Simulation summary

HSE06+SOC run on Ga₂Se₃ (gallium(III) selenide) (space group I4₁md, No. 109), conduction electrons finished: absolute Seebeck coefficient S(T = 300 K) at doping level N = 1e+18 cm⁻³ = -493 μV K⁻¹, absolute Seebeck coefficient S(T = 300 K) at doping level N = 1e+19 cm⁻³ = -302 μV K⁻¹, absolute Seebeck coefficient S(T = 300 K) at doping level N = 1e+20 cm⁻³ = -134 μV K⁻¹, absolute Seebeck coefficient S(T = 300 K) at doping level N = 1e+21 cm⁻³ = -47 μV K⁻¹
r²SCAN+U run on CsTiF₄ (space group P4/nmm, No. 129), temperature: 300 K finished: heat-carrier mean free path (median) = 1.6 nm, median velocity of the phonons responsible for heat conduction = 2.3 km/s, τ_median of heat-conducting phonons = 0.48 ps